Computed values

Formula; Theory; Remark; Result
amorphous germanium-antimony-sulfur (8 at.% Ge, 26 at.% Sb and 66 at.% S); r2SCAN+rVV10; a learned potential made the glass; ρ 3.54 g cm⁻³
amorphous arsenic-antimony-sulfur (8 at.% As, 60 at.% Sb and 32 at.% S); r2SCAN+rVV10; a learned potential made the glass; ρ 5.11 g cm⁻³
a-Si31.7Ca4.7O54.7N8.9; r2SCAN+rVV10; a learned potential made the glass; "ρ 2.434 g cm⁻³; elastic modulus (E) 84.600 GPa; mean cation coordination number 4.216; average nearest-neighbor bond length 1.783 Å; ΔE_f -2.697 eV/atom"
a-Ta24Ti5.3O70.7; r2SCAN+rVV10; a learned potential made the glass; "ρ 6.946 g cm⁻³; elastic modulus (E) 88.303 GPa; mean cation coordination number 5.617; average nearest-neighbor bond length 1.948 Å; ΔE_f -3.056 eV/atom"
amorphous iron-hafnium-silicon alloy (67 at.% Fe, 13 at.% Hf and 20 at.% Si); DFT (r2SCAN); a learned potential made the glass; ρ 8.41 g cm⁻³
amorphous Mg70Cu21Au9; DFT (r2SCAN); a learned potential made the glass; ρ 4.22 g cm⁻³
a-Si31.6B8.9O25N34.5; r2SCAN+rVV10; a learned potential made the glass; "ρ 2.610 g cm⁻³; elastic modulus (E) 147.541 GPa; mean cation coordination number 3.733; average nearest-neighbor bond length 1.654 Å; ΔE_f -1.693 eV/atom"
a-Al23.8Mg21.1O51.2N3.9; r2SCAN+rVV10; a learned potential made the glass; ρ 2.98 g cm⁻³
amorphous silicon-antimony-selenium (5 at.% Si, 21 at.% Sb and 74 at.% Se); a learned potential; -; "ρ 4.653 g cm⁻³; number of atoms per unit volume 32.805 atoms/nm³"
amorphous iron-germanium-boron-carbon (56 at.% Fe, 11 at.% Ge, 27 at.% B and 6 at.% C); DFT (r2SCAN); a learned potential made the glass; "ρ 7.014 g cm⁻³; average coordination number Z 10.98; average nearest-neighbor bond length 2.390 Å; ΔE_f 0.107 eV/atom"
amorphous Mg60Ni21Al19; DFT (r2SCAN); a learned potential made the glass; "ρ 2.937 g cm⁻³; average coordination number Z 12.02; average nearest-neighbor bond length 2.917 Å; ΔE_f -0.110 eV/atom"
a-Zr19.9La12.8Hf2.8O64.5; r2SCAN+rVV10; a learned potential made the glass; "ρ 6.008 g cm⁻³; elastic modulus (E) 109.973 GPa; mean cation coordination number 6.580; average nearest-neighbor bond length 2.269 Å; ΔE_f -3.715 eV/atom"